First-principles data

Task: estimate the r2SCAN result for a (101) surface slab of BaMg (~12 Å thick).
Answer: work function 2.40 eV

Task: estimate the HSE06 result for the (100) surface plane of PtTa5 [Cmmm] (film thickness 10.0 Å).
Answer: work function 3.92 eV

Q: What does SOGGA give for the (001) surface plane of BiZr8 [I4/mmm] (film thickness 8.4 Å)?
A: The work function is 3.59 eV.

Task: estimate the r2SCAN result for the (101) surface plane of Mo4NiTa5 [P4/mmm] (film thickness 9.4 Å).
Answer: work function 3.56 eV

Q: What does r2SCAN+rVV10 give for P substituting for Se (3-fold site) in a sheet of PtTa2S2Se4 (25% P) (remark: doubtful)?
A: The work function is 5.72 eV.

Task: estimate the r2SCAN+rVV10 result for the (110) surface plane of Au5Ta [C2/m] (film thickness 11.1 Å).
Answer: work function 5.04 eV

Task: estimate the PBEsol result for a (110) surface slab of AuSc (about 14 Å thick, with titanium in place of the outermost scandium).
Answer: work function 4.13 eV

Task: estimate the PBEsol result for the (110) surface plane of Nb5Ru3 [P4/mmm] (film thickness 9.0 Å).
Answer: work function 4.31 eV